[a mean-field microkinetic model on RPBE//rev-vdW-DF2 (worse than guessing on published processes)] thermal ALD of CoAl on Al/Co-terminated CoAl(110) from Co(iPr-amd)2, then AlH(CH3)2, doses: 10 Pa for 2 s then 100 Pa for 10 s, with 5 s purges, iPr-amd: N,N'-diisopropylacetamidinate (remark: this model missed its lab check; the precursor already loosens a ligand as it lands; the model has no sink for the precursor's carbon, so any that stays limits growth; the precursor may be bound too weakly, as this method favours another spin; no growth of CoAl, with solid C favoured; that may be false, as this functional puts deposition too far uphill): net growth per cycle of aluminum at a deposition temperature of 100 °C = 0.00 atoms/nm², net growth per cycle of cobalt at a deposition temperature of 100 °C = 0.00 atoms/nm², net growth per cycle of aluminum at a deposition temperature of 200 °C = 0.00 atoms/nm², net growth per cycle of cobalt at a deposition temperature of 200 °C = 0.00 atoms/nm²
[DFT-r2SCAN] amorphous InGaZnO4 quenched at 3 K/ps, Ga atom (bonded to 4 O at 1.80 to 1.91 Å), quenched sample no. 1, free of defects (remark: such values missed their lab check; a learned potential made the glass): ⁷¹Ga NMR quadrupolar coupling parameter C_Q = 24.3 MHz, EFG asymmetry parameter η = 0.40
[B2GP-PLYP-D3(BJ)//ωB97X-D3(BJ)] gaseous WCp, name: (cyclopentadienyl)tungsten (remark: not checked against measurements; a ground state's spin is unsure; a structure keeps a stray imaginary mode; spin-contaminated): AEA = 0.71 eV
[HSE06 on r2SCAN geometries] amorphous In-Ga-Zn oxide (In:Ga:Zn = 10:1:1), O atom (neighbours Ga at 1.92 Å (which has 5 O), In at 2.15 Å (4 O), In at 2.16 Å (6 O), In at 2.31 Å (6 O); 2.29 Å from the defect) at an O vacancy holding one H (charge +1; as H on metal; the missing O was bonded to 3 In; nearest metals In at 1.9 Å, In at 2.2 Å, In at 2.8 Å, In at 3.3 Å and In at 3.6 Å) (remark: such values missed their lab check; a learned potential made the glass): oxygen-17 quadrupolar coupling C_Q = -1.62 MHz, EFG asymmetry parameter η = 0.41